First-principles data

compound, symmetry, theory, result
BiAlO3, Pcca, DFT-HSE06, volume per atom 13.4 Å^3/atom
TiNiAgAl, "F-43m, no. 216", DFT-r2SCAN, E_form -0.17 eV per atom